Computed values

BaIr$_2$BAs in I4mm, tetragonal, +5.4% shear strain between [110] and [001]; r²SCAN+rVV10; density of states within about 0.2 eV of the Fermi energy 0.273 states/eV per atom